With PBE0, we obtain for ordered In0.75Al0.25P0.75As0.25 (#8) a calculated electronic band gap of 2.34 eV.

With r²SCAN, we obtain for AgBa2Ga (#160) (remark: doubtful) an average vF of 2.921 10⁵ m/s.

Calculations on ordered K0.5Rb0.5ClF (#63) with HSE06 yield an average distance between K and its 5 nearest neighbours of 2.743 Å.

Calculations on BeSSeTe2Zn3 (#25) with PET-MAD-S 1.6+D3(BJ) (machine-learned potential) yield a cell volume per atom of 22.8 Å³ per atom.

Calculations on Ni3W (#221) with r²SCAN yield a ΔEf of 0.16 eV per atom.

With r²SCAN, we obtain for AuNb7 (#123) (at 8 GPa) a relative volume change of -3.975 %.

With HISS, we obtain for Bi2O2Se (I4/mmm) (+3% biaxial strain in the (100) plane, other dimensions held) a calculated electronic band gap of 1.15 eV.

Calculations on GaAl4As4P (I-4m2) with M08-SO yield a calculated minimum direct band gap of 3.921 eV.

Calculations on ordered Si0.5Ge0.5 (#146) (at 7.5 GPa) with r²SCAN yield a cell volume per atom of 18.1 Å³ per atom.

With rVV10, we obtain for AsSnTe2Ti2 (#115) a DOS near EF (about ±0.4 eV) of 0.746 states/eV per atom and a maximum zone-centre phonon frequency ω_max of the modelled cell of 236.3 1/cm.

Calculations on ordered Mg0.25Cd0.75S0.5Se0.5 (#160) (at the lattice parameters of MgPb3S2Se2) with HSE06 yield a calculated minimum direct band gap of 1.424 eV.

With GFN1-xTB (tight binding), we obtain for titanium(IV) selenide (TiSe2) (#60) (remark: doubtful: it relaxed to a cell whose proportions differ from the given one's by over 8%) a lowest q = 0 optical phonon frequency ν_opt (minus sign if imaginary) of 41.90 1/cm.

Calculations on Pt5Se6Te4 (P3m1) with HSE06+D3(BJ) yield a DOS near EF (about ±0.4 eV) of 0.239 states/eV per atom, a Hill-averaged shear modulus GH of 51.73 GPa, a Young's modulus (Voigt–Reuss–Hill average) of 129.8 GPa, an elastic constant C11 of 215.0 GPa, an elastic constant C12 of 72.69 GPa and an elastic constant C13 of 56.37 GPa.

With HSEsol, we obtain for ordered Nb2BSn0.5Ge0.5 (#187) a DOS near EF (about ±0.2 eV) of 0.446 states/eV per atom.

Calculations on MgZnSeS (P1) (+2.4% biaxial strain in the (001) plane) with r²SCAN yield a maximum first-shell bond length around sulfur of 2.533 Å and an εzz (z normal to the (001) plane) of -2.063 %.

Calculations on C4HfSnTi2 (#156) with HSE06 yield a calculated minimum direct band gap of 1.553 eV.

With LDA, we obtain for LiNbO3-type ZnGeO3 (R3c) (-2% uniaxial strain along [11-20]) a cell volume per atom of 9.2 Å³ per atom.

Calculations on BaGa2Pt2 (#139) with vdW-DF-cx yield a ΔEf of -0.78 eV per atom.

Calculations on Cd6S3Se2Te (#1) with HSE06 yield a calculated minimum direct band gap of 1.647 eV.

With r²SCAN, we obtain for HfZr2TiN4 (Pmm2) an electron-phonon coupling parameter of 0.447 and an electron mean free path (EMFP) at 300 K of 6.852 nm.

With PET-OMat-S+D3(BJ) (machine-learned potential), we obtain for BGa4Sb5 (#119) a Hill-averaged shear modulus GH of 32.16 GPa, a Young's modulus (Voigt–Reuss–Hill average) of 81.53 GPa, an elastic constant C11 of 106.9 GPa, an elastic constant C12 of 25.92 GPa, an elastic constant C13 of 42.01 GPa and an elastic constant C33 of 92.32 GPa.

Calculations on Al2Ga2LuN5 (#160) with SevenNet-l3i5 (machine-learned potential) yield a lowest q = 0 optical phonon frequency ν_opt (minus sign if imaginary) of 49.91 1/cm.

With GGA-PBEsol, we obtain for ordered LiMg0.5Zn0.5N (#160) a ΔEf of -0.54 eV per atom.

With r²SCAN, we obtain for Ga2RhSc3 (#123) a density of 5.815 g/cc, a mean distance to the closest neighbouring atom of 2.842 Å, an a of 3.313 Å, a unit-cell parameter c of 9.818 Å and a Rh-site bond length averaged over the 8 nearest neighbours of 2.801 Å.

With r²SCAN, we obtain for orthorhombic lanthanum gallium oxide (remark: without LO-TO splitting) a highest-frequency Γ mode without LO–TO splitting of 708 1/cm.

With DD-r²SCANH, we obtain for cadmium aluminum sulfide (CdAl2S4) (#166) (at the lattice parameters of MgAl2S4) a calculated electronic band gap of 2.97 eV. In experiments on unstrained CdAl2S4 (tetragonal, I-4), the band gap is 4.2 eV (approximate).

With LDA, we obtain for karelianite (divanadium trioxide) (biaxial ε∥ = -1.2%, (10-10) plane) a total magnetic moment per atom of 0.50 μ_B/atom.

With optB88-vdW, we obtain for At3Ba4H4I (#107) (remark: doubtful: the pseudopotential, basis or grid may have caused an error) a me* of 0.40 mₑ.

Calculations on IrLiNb (#189) with PBEsol+DMFT yield a calculated electronic band gap of 0.00 eV.

With PBEsol on HSE06 bands with spin–orbit coupling, we obtain for tetragonal lead(II) titanate (#99) (-2.4% [100] uniaxial strain) a 300 K hole mobility μp, avg. over crystal directions of 57.90 cm²/Vs, a hole mobility along the stress direction at 300 K of 72.88 cm²/Vs and an average hole mobility perpendicular to the stress at 300 K of 50.41 cm²/Vs.

Calculations on Hg2AgInSe4 (I-42m) with PET-OMAD-S (machine-learned potential) yield a Hill-averaged shear modulus GH of 14.52 GPa, a Young's modulus (Voigt–Reuss–Hill average) of 39.81 GPa, an elastic constant C11 of 62.49 GPa, an elastic constant C12 of 46.58 GPa, an elastic constant C13 of 45.77 GPa and an elastic constant C33 of 60.65 GPa.

Calculations on La3S6Y (#156) (biaxial ε∥ = -0.5%, (11-20) plane) with r²SCAN yield an a of 4.575 Å, a unit-cell parameter c of 14.24 Å, a density of 4.466 g/cc, a mean distance to the closest neighbouring atom of 2.830 Å, a shortest S–neighbor distance in the first coordination shell of 2.717 Å and a maximum first-shell bond length around sulfur of 3.701 Å.